## Dy1 Ir2 Si2 (space group P4/nmm, No. 129)
DFT-r2SCAN results
ρph(300 K) along the best-conducting direction (r2SCAN): 31.40 μΩ·cm

## Ba4 O5 Sr1 (space group I4/m, No. 87)
DFT-r2SCAN results
volume: 20 Å³/atom

## Ga2 Mg2 Te5 (space group C2, No. 5), temperature: 300, grain: 50
DFT-HSE06 results
κL along c at 300 K (HSE06, phonon BTE): 3.21 W/m·K
κL/κL,bulk for a grain size of 50 nm (HSE06, 300 K): 41.6 %

## Mg1 Ni2 Tb2(211) surface (space group P4/mbm, No. 127), NM calculation
r2SCAN+rVV10 results
surface energy σ: 1.4 J m-2

## Cd1 Mg2 O3 (space group P-3m1, No. 164)
DFT-r2SCAN results
electronic dielectric permittivity εel (r2SCAN meta-GGA): 3.78

## Ag1 Al1 Mg2 S4 (space group Pmn21, No. 31), temperature: 300
DFT-HSE06 results
κL along c at 300 K (HSE06, phonon BTE): 3.14 W/m·K

## B4 Zr3 (space group Immm, No. 71)
DFT-r2SCAN results
K0: 197 GPa

## As2 Ca1 Cu1 Y1(0001) surface (space group P63mc, No. 186)
DFT-r2SCAN results
surface energy σ: 1.1 J m-2

## Fe15 Ga1 Ge4 (space group P4/mmm, No. 123)
DFT-r2SCAN results
enthalpy of formation: -0.1 eV/atom

## Ba3Nb4O12 (space group Im-3m), (310) surface
DFT-r2SCAN results
surface energy σ: 1.2 J m-2

## LiNbO3-type PbZnO3 (space group R3c, No. 161)
DFT-r2SCAN results
crystallographic density Dx: 8.72 g cm⁻³
decomposition energy ΔEd (compound minus competing phases): 12 meV/atom
cohesive energy of the solid: 3.78 eV/atom

## SrRuB (space group P4/nmm)
linear response in r2SCAN results
electron-phonon coupling constant λ: 0.34

## F6 Mn1 Re1 (space group R-3, No. 148)
HSE06, on the structure from r2SCAN+U, of the electrons alone, at long wavelengths results
linear birefringence: 0.023
index of refraction: 1.547

## Cd2 Cs2 S3 (space group C2/m, No. 12)
DFT-HSE06 results
volume: 32 Å³/atom

## MnFe4SiB2 (space group I4/mcm)
DFT-r2SCAN results
enthalpy of formation: -0.3 eV/atom

## Y2AlGe3 (space group Pnma), (103) surface
DFT-PBEsol results
work function Φ: 3.5 eV

## Nb6 O16 Sr1 (space group Amm2, No. 38)
DFT-r2SCAN results
magnetic moment per atom: 0.0 μ_B/atom

## MgFe2O4 (space group Fd-3m), (310) surface
DFT-r2SCAN results
surface energy σ: 1.3 J m-2

## AgCrF6 (space group P-1)
r2SCAN+U results
K0: 31 GPa

## La1 O3 Y1 (space group R3c, No. 161)
DFT-r2SCAN results
enthalpy of formation: -3.7 eV/atom

## Ga1 Nb6 Sn1 (space group Pm-3, No. 200)
r2SCAN+rVV10 results
a-axis plasma energy ħω_p: 3.74 eV
ħω_p,b: 3.74 eV
c-axis plasma frequency: 3.74 eV
largest plasma energy ħω_p along any direction: 3.74 eV

## B2 Rh2 Sr1(101) surface (space group Fddd, No. 70)
DFT-r2SCAN results
work function Φ: 3.7 eV

## As2 Cs1 Te4 (space group P1, No. 1)
r2SCAN+rVV10 results
crystallographic density Dx: 5.02 g cm⁻³
decomposition energy ΔEd (compound minus competing phases): 60 meV/atom
cohesive energy of the solid: 2.70 eV/atom

## Ni1 Sr2 (space group Pnma, No. 62)
r2SCAN+rVV10 results
enthalpy of formation: 0.0 eV/atom

## Mg2ZrSn (space group P4/nmm)
DFT-r2SCAN results
volume: 22 Å³/atom

## Pt1 Te1 (space group R-3m, No. 166)
the Boltzmann equation for a metal (r2SCAN, scaled by Ziman's formula, with PBEsol's spin-orbit correction) results
Ziman resistivity ρe-ph at T = 77 K (r²SCAN plus SOC correction, if any): 3.09 μΩ·cm

## LiCu2Si (space group Fm-3m), (110) surface
DFT-r2SCAN results
surface energy σ: 1.1 J m-2

## Mg2Zn17 (space group R-3m)
r2SCAN, with independent particles results
248 nm k value of the film: 2.63
n_film(248 nm): 0.39

## Hg1 Mg2 S3 (space group Cmc21, No. 36)
r2SCAN, of the electrons alone, at long wavelengths results
linear birefringence: 0.036
index of refraction: 2.188

## B20 RuSi
r2SCAN with the gap of HSE06, with independent particles results
largest principal static electronic refractive index n(0): 5.20
oscillator energy in the single-oscillator model of refractive index dispersion: 1.6 eV

## Ge2 O6 Sn1 (space group P42/mnm, No. 136), carriers: electrons
full matrix elements in PBEsol, on HSE06's bands results
full-matrix-element electron mobility: 400 cm²/(V s)

## In2 Pd1 Sr1 (space group Cmcm, No. 63)
DFT-r2SCAN results
crystallographic density Dx: 7.12 g cm⁻³
decomposition energy ΔEd (compound minus competing phases): -28 meV/atom
cohesive energy of the solid: 3.37 eV/atom
density of states at the Fermi level: 0.40 per eV per atom